Computed values

Crystal	Symmetry	Case	Method	ΔE_f [eV]
Ba2IrO4	I4/mmm	neutral native barium interstitial (Ba_i), 35-site supercell, all Δμ = 0 relative to the elemental phases	MACE-MPA-0 (machine-learned potential)	2.02